Calculated properties

| compound | symmetry | method | computed smallest direct gap [eV] |
|---|---|---|---|
| BaSn3O4 | P-62c | r2SCAN+rVV10 | 2.11 |